MoCoSi (space group F-43m), neutral H interstitial, 24-atom cell
functional: PBEsol
remark: doubtful
density of states N(E) averaged over approximately E$_{F}$ ± 0.4 eV: 0.918 states/eV per atom
spin polarization near the Fermi level: 19.23 %

TaW$_{6}$Mo (space group R$\bar{3}$m, rhombohedral)
functional: SCAN
density of states N(E) averaged over approximately E$_{F}$ ± 0.4 eV: 0.360 states/eV per atom

ε-ditungsten carbide
functional: AM05
density of states N(E) averaged over approximately E$_{F}$ ± 0.4 eV: 0.582 states/eV per atom

TiPtSe$_{4}$ (space group P$\bar{3}$m1, trigonal), substitutional Rh impurity at the Pt site (Rh$_\text{Pt}$), on 1 of 6 sublattice sites
functional: PBE+D3(BJ)
remark: doubtful: the average over energy may be far from the value at the Fermi level itself, and can even change the other way
density of states N(E) averaged over approximately E$_{F}$ ± 0.4 eV: 0.358 states/eV per atom

Ti$_{4}$Co$_{7}$Ge$_{6}$ (space group Im$\bar{3}$m, cubic)
functional: LDA
remark: doubtful
density of states N(E) averaged over approximately E$_{F}$ ± 0.4 eV: 0.595 states/eV per atom

molybdenum mononitride (space group P6$_{3}$/mmc, hexagonal), substitutional Bi impurity at the Mo site (Bi$_\text{Mo}$) (site 1 of 2), on 1 of 16 sublattice sites
functional: LDA
density of states N(E) averaged over approximately E$_{F}$ ± 0.4 eV: 0.412 states/eV per atom

filled skutterudite LaFe$_{4}$P$_{12}$, neutral antisite P on the Fe sublattice (P$_\text{Fe}$), 34-atom host supercell
functional: rVV10
remark: doubtful: the average over energy may be far from the value at the Fermi level itself, and can even change the other way
density of states N(E) averaged over approximately E$_{F}$ ± 0.4 eV: 0.139 states/eV per atom

Hf4CN2 (space group I4/mmm), neutral Hf vacancy (5-fold site), 35-atom cell
functional: r2SCAN
density of states N(E) averaged over approximately E$_{F}$ ± 0.4 eV: 0.384 states/eV per atom

HfTi3N4 (space group P4/mmm), neutral Ti vacancy (site 1 of 2), 32-atom cell
functional: PBEsol
density of states N(E) averaged over approximately E$_{F}$ ± 0.4 eV: 0.366 states/eV per atom

hcp lithium (space group P6$_{3}$/mmc, hexagonal)
functional: BLYP
density of states N(E) averaged over approximately E$_{F}$ ± 0.4 eV: 0.466 states/eV per atom

Sn3Si5C4Ge4 (space group P3m1), neutral C vacancy (site 1 of 4), 48-atom cell
functional: LDA
density of states N(E) averaged over approximately E$_{F}$ ± 0.4 eV: 0.233 states/eV per atom

MoGeSi (space group Pmn2$_{1}$, orthorhombic)
functional: rSCAN
density of states N(E) averaged over approximately E$_{F}$ ± 0.4 eV: 0.104 states/eV per atom